alpha-Al2O3 [R-3c], Pt on Al's site, with the pure elements as reservoirs
functional: rev-vdW-DF2 with HSE06 band edges
remark: not checked against measurements
formation energy ΔE_f with the Fermi level at the center of the bandgap: 9.03 eV
q minimizing the formation energy E_f(q) at E_F = E_g/2 above the VBM: 1 e

Dy₂O₃ [Ia3̄, no. 206], B substitutional on Dy, substitutional 8a site bonded to 6 O, mean bond length at the site 2.28 Å, atoms exchanged with the pure elemental phases
functional: rev-vdW-DF2 with HSE06 band edges
remark: the guest's 4f shell is frozen; not checked against measurements
formation energy ΔE_f with the Fermi level at the center of the bandgap: 5.16 eV
q minimizing the formation energy E_f(q) at E_F = E_g/2 above the VBM: 0.00 e

zinc-blende Ge₀.₅Si₀.₅, Cu-for-Si substitution (CuSi), each chemical potential set to the energy per atom of the pure element
functional: r²SCAN with HSE06 band edges
remark: not checked against measurements
formation energy ΔE_f with the Fermi level at the center of the bandgap: 1.55 eV
q minimizing the formation energy E_f(q) at E_F = E_g/2 above the VBM: -1 e

c-boron monophosphide, As-for-B substitution (AsB), each chemical potential set to the energy per atom of the pure element
functional: rev-vdW-DF2 with HSE06 band edges
remark: not converged with the cell's size; not checked against measurements
formation energy ΔE_f with the Fermi level at the center of the bandgap: 4.37 eV
q minimizing the formation energy E_f(q) at E_F = E_g/2 above the VBM: 1 e